Simulation summary

tetragonal FeGaAl (I4mm)
functional: DFT (r2SCAN)
enthalpy of formation: -0.1 eV per atom

monoclinic SrPb₂B₃P₃O₁₅ (C2)
functional: TM
remark: doubtful: it includes the strain energy of another functional's geometry
enthalpy of formation: -2.4 eV per atom